Simulation summary

When the band of the wag of NH2 bonded to Mo (one mode per cell) at the reacting site after the step O-MoOCl3* + NH3 → O-MoOCl2(NH2)* + HCl (earlier: MoOCl4 binds at O-H and loses Cl as HCl) on Q³ α-cristobalite SiO2(101) surface (4.9 SiOH nm⁻²) (1.6 nm² cell) is calculated with rev-vdW-DF2 (remark: such values missed their lab check in r2SCAN+rVV10; the product may have lower forms), the harmonic vibrational wavenumber ν̃ is 825 cm⁻¹.